{"compound": "Sc₂Mg₃In", "space_group": "Fmmm", "method": "r2SCAN meta-GGA", "Sc 3d orbital occupancy per atom": 2.0, "Sc 3d-band center vs. EF (occupied states) [eV]": -1.05, "In 5s orbital occupancy per atom": 1.5, "In 5s-band center vs. EF (occupied states) [eV]": -5.79, "In 5p orbital occupancy per atom": 3.4, "In 5p-band center vs. EF (occupied states) [eV]": -2.15}
{"compound": "PtTi₃Se₆", "space_group": "R3̄", "method": "r2SCAN meta-GGA", "Pt 5d orbital occupancy per atom": 8.8, "Pt 5d-band center vs. EF (occupied states) [eV]": -3.62, "Ti 3d orbital occupancy per atom": 2.8, "Ti 3d-band center vs. EF (occupied states) [eV]": -2.88, "Se 4p orbital occupancy per atom": 4.5, "Se 4p-band center vs. EF (occupied states) [eV]": -3.85}
{"compound": "TiCoSi", "space_group": "Pnma", "method": "r2SCAN meta-GGA", "Ti 3d orbital occupancy per atom": 2.9, "Ti 3d-band center vs. EF (occupied states) [eV]": -2.05, "Co 3d orbital occupancy per atom": 8.0, "Co 3d-band center vs. EF (occupied states) [eV]": -2.15, "Si 3p orbital occupancy per atom": 3.2, "Si 3p-band center vs. EF (occupied states) [eV]": -3.65}
{"compound": "Pd₃PtAu₂", "space_group": "P4/mmm", "method": "r2SCAN meta-GGA", "Pd 4d orbital occupancy per atom": 9.3, "Pd 4d-band center vs. EF (occupied states) [eV]": -2.35, "Pt 5d orbital occupancy per atom": 8.9, "Pt 5d-band center vs. EF (occupied states) [eV]": -3.05, "Au 5d orbital occupancy per atom": 9.7, "Au 5d-band center vs. EF (occupied states) [eV]": -4.05}
{"compound": "Ni₂PdAl₂", "space_group": "P4/mbm", "method": "r2SCAN meta-GGA", "Ni 3d orbital occupancy per atom": 8.9, "Ni 3d-band center vs. EF (occupied states) [eV]": -2.06, "Pd 4d orbital occupancy per atom": 9.3, "Pd 4d-band center vs. EF (occupied states) [eV]": -3.06, "Al 3p orbital occupancy per atom": 2.4, "Al 3p-band center vs. EF (occupied states) [eV]": -4.03}
{"compound": "V₄AuC₃", "space_group": "P6₃/mmc", "method": "r2SCAN meta-GGA", "V 3d orbital occupancy per atom": 3.8, "V 3d-band center vs. EF (occupied states) [eV]": -3.09, "Au 5d orbital occupancy per atom": 9.6, "Au 5d-band center vs. EF (occupied states) [eV]": -4.95, "C 2p orbital occupancy per atom": 3.3, "C 2p-band center vs. EF (occupied states) [eV]": -4.54}
{"compound": "SrMnAl₁₁", "space_group": "C2/m", "method": "r2SCAN meta-GGA", "Mn 3d orbital occupancy per atom": 5.9, "Mn 3d-band center vs. EF (occupied states) [eV]": -2.52, "Al 3p orbital occupancy per atom": 2.2, "Al 3p-band center vs. EF (occupied states) [eV]": -4.05}
{"compound": "Li2MnSiO4", "space_group": "Pc", "method": "r2SCAN+U", "Mn 3d orbital occupancy per atom": 5.2, "DOS-weighted average of E − E_VBM over occupied Mn 3d states [eV]": -1.85, "Si 3p orbital occupancy per atom": 0.9, "DOS-weighted average of E − E_VBM over occupied Si 3p states [eV]": -4.81, "O 2p orbital occupancy per atom": 5.3, "DOS-weighted average of E − E_VBM over occupied O 2p states [eV]": -3.26}
{"compound": "YAg6Sn6", "space_group": "Immm", "method": "r2SCAN meta-GGA", "Sn 5p orbital occupancy per atom": 2.8, "Sn 5p-band center vs. EF (occupied states) [eV]": -3.30}
{"compound": "K₂MgWO₂(PO₄)₂", "space_group": "P4₁2₁2", "method": "r2SCAN meta-GGA", "K 3p orbital occupancy per atom": 6.0, "DOS-weighted average of E − E_VBM over occupied K 3p states [eV]": -11.16, "W 5d orbital occupancy per atom": 3.1, "DOS-weighted average of E − E_VBM over occupied W 5d states [eV]": -4.30, "P 3p orbital occupancy per atom": 1.0, "DOS-weighted average of E − E_VBM over occupied P 3p states [eV]": -4.74}
{"compound": "LiGa(SO₄)₂", "space_group": "C2/m", "method": "r2SCAN meta-GGA", "Ga 4s orbital occupancy per atom": 0.5, "DOS-weighted average of E − E_VBM over occupied Ga 4s states [eV]": -8.49, "Ga 4p orbital occupancy per atom": 0.9, "DOS-weighted average of E − E_VBM over occupied Ga 4p states [eV]": -6.75, "S 3p orbital occupancy per atom": 1.2, "DOS-weighted average of E − E_VBM over occupied S 3p states [eV]": -6.42}
{"compound": "V2CrPd", "space_group": "P4/mmm", "method": "r2SCAN meta-GGA", "V 3d orbital occupancy per atom": 3.8, "V 3d-band center vs. EF (occupied states) [eV]": -1.91, "Cr 3d orbital occupancy per atom": 5.2, "Cr 3d-band center vs. EF (occupied states) [eV]": -2.01, "Pd 4d orbital occupancy per atom": 9.2, "Pd 4d-band center vs. EF (occupied states) [eV]": -4.04}
{"compound": "Cs₆H₂Br₃Cl", "space_group": "C2/m", "method": "r2SCAN+rVV10", "Cs 5p orbital occupancy per atom": 6.0, "DOS-weighted average of E − E_VBM over occupied Cs 5p states [eV]": -7.98, "H 1s orbital occupancy per atom": 1.6, "DOS-weighted average of E − E_VBM over occupied H 1s states [eV]": -0.08, "Br 4p orbital occupancy per atom": 5.8, "DOS-weighted average of E − E_VBM over occupied Br 4p states [eV]": -1.97}
{"compound": "Gd₅Co₂O₁₂", "space_group": "P1", "method": "r2SCAN+U", "Gd 5d orbital occupancy per atom": 1.2, "DOS-weighted average of E − E_VBM over occupied Gd 5d states [eV]": -2.45, "Gd 4f orbital occupancy per atom": 7.1, "DOS-weighted average of E − E_VBM over occupied Gd 4f states [eV]": -2.10, "Co 3d orbital occupancy per atom": 6.8, "DOS-weighted average of E − E_VBM over occupied Co 3d states [eV]": -4.13}
{"compound": "CH₃CeO₇S", "space_group": "P4₃", "method": "r2SCAN+U", "C 2p orbital occupancy per atom": 1.9, "DOS-weighted average of E − E_VBM over occupied C 2p states [eV]": -7.90, "S 3p orbital occupancy per atom": 1.2, "DOS-weighted average of E − E_VBM over occupied S 3p states [eV]": -8.12, "O 2p orbital occupancy per atom": 4.8, "DOS-weighted average of E − E_VBM over occupied O 2p states [eV]": -4.99}
{"compound": "Sc₂VCo₃", "space_group": "P6₃/mmc", "method": "r2SCAN meta-GGA", "Sc 3d orbital occupancy per atom": 2.0, "Sc 3d-band center vs. EF (occupied states) [eV]": -2.01, "V 3d orbital occupancy per atom": 4.0, "V 3d-band center vs. EF (occupied states) [eV]": -2.01, "Co 3d orbital occupancy per atom": 7.9, "Co 3d-band center vs. EF (occupied states) [eV]": -1.94}